* a-SiO2 with 2.1 OSiMe3/nm² and 2.1 OH/nm², surface O atom (bonded to H and Si, and to Mo of the adsorbate; donating an H bond to O; 3.0 Å below the adsorbate-free surface's top heavy atom) beside intact adsorbed MoF6, coverage 0.69 per nm²: PBEsol ΔSCF on r²SCAN+rVV10 geometries (remark: its lab check passed, but had no case like this; one small patch, and a learned potential made the glass; the surface is metastable, as it has a lower form; at best metastable, as a reacted form is lower) O 1s binding energy (referenced to the vacuum level of the adsorbate-free surface, calibrated to one measured line) 538.37 eV, O 1s core-level shift with respect to the substrate line 0.82 eV
* fluorinated m-HfO2(001) with 7.6 bridging F/nm², surface O atom (bonded to 2 Hf, and to Hf of the adsorbate; 0.1 Å below the adsorbate-free surface's top heavy atom) beside intact adsorbed HfCp(NMe2)3, coverage 0.95 per nm²: PBEsol ΔSCF on r²SCAN+rVV10 geometries (remark: its lab check passed, but had no case like this; one of several forms of this termination; the surface is metastable, as it has a lower form) O 1s binding energy (referenced to the vacuum level of the adsorbate-free surface, calibrated to one measured line) 536.13 eV, O 1s core-level shift with respect to the substrate line -0.38 eV
* (0001) face of hexagonal-phase La2O3 after hydroxylation, with OH at an areal density of 10.0 nm⁻², surface O atom (bonded to H and 2 La, and to Ta of the adsorbate; donating an H bond to O; level with the adsorbate-free surface's top heavy atom) beside the adsorbed product of the step O-H* + Ta(NtBu)(NEt2)3 → O-Ta(NtBu)(NEt2)2* + HNEt2, coverage 0.83 per nm²: r²SCAN ΔSCF on r²SCAN+rVV10 geometries (remark: its lab check passed, but had no case like this; one of several forms of this termination; the surface is metastable, as it has a lower form; the product may have lower forms; a little less sure, as it converged slowly) O 1s binding energy (referenced to the vacuum level of the adsorbate-free surface, calibrated to one measured line) 534.54 eV
* hydroxylated monoclinic ZrO2(-111), with 4.5 bridging OH per nm², surface O atom (bonded to Zr, and to Ti of the adsorbate; 0.8 Å above the adsorbate-free surface's top heavy atom) beside the adsorbed product of the step O-H* + TiCl4 → O-TiCl3* + HCl, coverage 0.75 per nm²: HSE06 ΔSCF on r²SCAN+rVV10 geometries (remark: its lab check passed, but had no case like this; the product may have lower forms) O 1s binding energy (referenced to the vacuum level of the adsorbate-free surface, calibrated to one measured line) 534.92 eV, O 1s core-level shift with respect to the substrate line 0.28 eV